Computed values

organosilicate glass (SiCOH) with two methyl groups to three Si (modelled as Si27C18O45H54), one CO molecule, at one cell's bottleneck, centred 1.91 Å from the nearest atom of the undisturbed glass, closest contact C to H 2.48 Å
functional: transition-state theory on r²SCAN+rVV10
remark: not checked against measurements; the glass is a bond-switching model; the top is approximate, as no saddle converged; uncertain by an order of magnitude or more; a real film may be far more permeable
log10 of the permeability in mol/(m s Pa) (that cell's, dilute gas, 25 °C): -14.0
log10 of the permeability in mol/(m s Pa) (that cell's, dilute gas, 200 °C): -14.0
log10 of the permeability in mol/(m s Pa) (that cell's, dilute gas, 400 °C): -13.9

a-SiO₂, one CO2 molecule, single-cell bottleneck in a ring containing 9 silicon and 9 oxygen atoms, center-to-nearest-atom distance 2.2 Å in the pristine glass, closest approach 2.49 Å between C and O
functional: transition-state theory on r²SCAN+rVV10
remark: not checked against measurements; a learned potential made the glass; uncertain by an order of magnitude or more; a real film may be far more permeable
log10 of the permeability in mol/(m s Pa) (that cell's, dilute gas, 200 °C): -21.4
log10 of the permeability in mol/(m s Pa) (that cell's, dilute gas, 400 °C): -19.7
log10 of the permeability in mol/(m s Pa) (that cell's, dilute gas, 900 °C): -17.8

organosilicate glass (SiCOH) with one methyl group to three Si (modelled as Si30C10O55H30), one Cl2 molecule
functional: transition-state theory on PBE0-D3(BJ) on r²SCAN+rVV10 geometries
remark: not checked against measurements; the glass is a bond-switching model; uncertain by an order of magnitude or more; a real film may be far more permeable; in some cells a lower path may be missing, or the top is approximate, as no saddle converged
log10 of the permeability in mol/(m s Pa) (dilute gas, 200 °C, median over 5 cells): -21.2
log10 of the permeability in mol/(m s Pa) (dilute gas, 400 °C, median over 5 cells): -19.4

amorphous carbon hydrogenated to 36 at.% H (model composition C₉₆H₅₄), one Xe atom, single-cell bottleneck, center-to-nearest-atom distance 1.63 Å in the pristine glass, closest approach 2.22 Å between Xe and H
functional: transition-state theory on r²SCAN+rVV10
remark: not checked against measurements; the glass is a bond-switching model; uncertain by an order of magnitude or more; a real film may be far more permeable
log10 of the permeability in mol/(m s Pa) (that cell's, dilute gas, 25 °C): -77.0
log10 of the permeability in mol/(m s Pa) (that cell's, dilute gas, 200 °C): -53.9
log10 of the permeability in mol/(m s Pa) (that cell's, dilute gas, 400 °C): -42.3

amorphous SiC:H with a hydrogen content of 42 at.% (simulation cell Si₄₀C₄₄H₆₀), one CO2 molecule
functional: transition-state theory on PBE0-D3(BJ) on r²SCAN+rVV10 geometries
remark: not checked against measurements; the glass is a bond-switching model; for the intact gas, which may also react with the glass; uncertain by an order of magnitude or more; a real film may be far more permeable; in some cells the barrier is only a lower bound for its path
log10 of the permeability in mol/(m s Pa) (dilute gas, 25 °C, median over 5 cells): -44.4
log10 of the permeability in mol/(m s Pa) (dilute gas, 200 °C, median over 5 cells): -33.9
log10 of the permeability in mol/(m s Pa) (dilute gas, 400 °C, median over 5 cells): -28.5

OSG (SiCOH) with one methyl group per Si atom (modeled as Si₂₂C₂₂O₃₃H₆₆), one H2O molecule, single-cell bottleneck, center-to-nearest-atom distance 1.41 Å in the pristine glass, closest approach 2.10 Å between H and O
functional: transition-state theory on r²SCAN+rVV10
remark: not checked against measurements; the glass is a bond-switching model; uncertain by an order of magnitude or more; a real film may be far more permeable
log10 of the permeability in mol/(m s Pa) (that cell's, dilute gas, 200 °C): -16.1
log10 of the permeability in mol/(m s Pa) (that cell's, dilute gas, 400 °C): -15.7

hydrogen-free a-SiOC containing 9 at.% carbon (Si₄₂C₁₀O₆₄ cell), one HCl molecule, at one supercell's bottleneck, ringed by 12 Si, 1 C and 11 O atoms and centred 2.72 Å from the nearest atom of the empty host, with a closest H–O contact of 1.94 Å
functional: transition-state theory on r²SCAN+rVV10
remark: not checked against measurements; the glass is a bond-switching model; may hold only below about 10^4 Pa; for the intact gas, which may also react with the glass; the top is approximate, as no saddle converged; uncertain by an order of magnitude or more; a real film may be far more permeable
log10 of the permeability in mol/(m s Pa) (that cell's, dilute gas, 25 °C): -13.1

amorphous SiBCN network in which 8% of the atoms are hydrogen (simulation cell Si₂₈B₂₄N₅₄C₈H₁₀), one Ne atom
functional: transition-state theory on rev-vdW-DF2 on r²SCAN+rVV10 geometries
remark: not checked against measurements; the glass is a bond-switching model; uncertain by an order of magnitude or more; a real film may be far more permeable; in some cells the top is approximate, as no saddle converged
log10 of the permeability in mol/(m s Pa) (dilute gas, 25 °C, median over 5 cells): -23.1
log10 of the permeability in mol/(m s Pa) (dilute gas, 200 °C, median over 5 cells): -19.7
log10 of the permeability in mol/(m s Pa) (dilute gas, 400 °C, median over 5 cells): -17.9

bridged organosilica glass (SiCOH) with 25% CH₂ and 75% O bridges (simulated as Si₃₂C₁₆O₄₈H₃₂), one Ne atom, one cell's bottleneck, ring composition 8 Si, 2 C, 6 O, center 1.51 Å from the nearest unperturbed host atom, shortest guest–host distance 2.34 Å (Ne–H)
functional: transition-state theory on r²SCAN+rVV10
remark: not checked against measurements; the glass is a bond-switching model; uncertain by an order of magnitude or more; a real film may be far more permeable
log10 of the permeability in mol/(m s Pa) (that cell's, dilute gas, 25 °C): -16.4
log10 of the permeability in mol/(m s Pa) (that cell's, dilute gas, 200 °C): -15.2
log10 of the permeability in mol/(m s Pa) (that cell's, dilute gas, 400 °C): -14.6

a-SiCN:H with 21 at.% H (modeled as Si₄₆N₃₂C₂₆H₂₈), one NH3 molecule, at the bottleneck of one cell, ring of 9 Si, 4 C and 5 N atoms, centered 1.39 Å from the nearest atom of the unperturbed glass, shortest contact H–H 1.69 Å
functional: transition-state theory on r²SCAN+rVV10
remark: not checked against measurements; the glass is a bond-switching model; for the intact gas, which may also react with the glass; uncertain by an order of magnitude or more; a real film may be far more permeable
log10 of the permeability in mol/(m s Pa) (that cell's, dilute gas, 200 °C): -37.2
log10 of the permeability in mol/(m s Pa) (that cell's, dilute gas, 400 °C): -30.8

a-Si₄O₅N₂, one triplet O2 molecule, passing through a ring of 8 Si, 3 N and 5 O at one cell's bottleneck, centered 1.96 Å from the nearest atom of the glass before gas insertion, closest approach O to O 2.42 Å
functional: transition-state theory on r²SCAN+rVV10
remark: not checked against measurements; a learned potential made the glass; the search can miss sites where the gas takes an electron or reacts; uncertain by an order of magnitude or more; a real film may be far more permeable
log10 of the permeability in mol/(m s Pa) (that cell's, dilute gas, 25 °C): -29.0
log10 of the permeability in mol/(m s Pa) (that cell's, dilute gas, 200 °C): -23.9
log10 of the permeability in mol/(m s Pa) (that cell's, dilute gas, 400 °C): -21.2
log10 of the permeability in mol/(m s Pa) (that cell's, dilute gas, 900 °C): -18.4

a-SiO₂ with OH:Si = 1:6 (Si₃₆O₇₅H₆ cell), one NH3 molecule
functional: transition-state theory on r²SCAN+rVV10
remark: not checked against measurements; the glass is a bond-switching model; uncertain by an order of magnitude or more; a real film may be far more permeable; in some cells what the saddle joins is unconfirmed, or the barrier is only a lower bound for its path, or a lower path may be missing, or one of the path's saddles is unconfirmed, so the barrier may be too low
log10 of the permeability in mol/(m s Pa) (dilute gas, 200 °C, median over 5 cells): -20.0
log10 of the permeability in mol/(m s Pa) (dilute gas, 400 °C, median over 5 cells): -18.8

a-SiCN:H with 39 at.% H (modeled as Si₃₆N₂₂C₂₈H₅₄), one CO2 molecule
functional: transition-state theory on r²SCAN+rVV10
remark: not checked against measurements; the glass is a bond-switching model; for the intact gas, which may also react with the glass; uncertain by an order of magnitude or more; a real film may be far more permeable; in some cells the top is approximate, as no saddle converged
log10 of the permeability in mol/(m s Pa) (dilute gas, 200 °C, median over 5 cells): -17.7
log10 of the permeability in mol/(m s Pa) (dilute gas, 400 °C, median over 5 cells): -16.9